DFT results

orthorhombic K2AuAgO4 (Amm2) | HSE06 | average volume per atom: 19.5 Å³ per atom
triclinic VO2 (vanadium(IV) oxide) (P-1), (100) face, thickness t = 13.8 Å | HSE06 | magnetic moment per atom: 0.33 μB per atom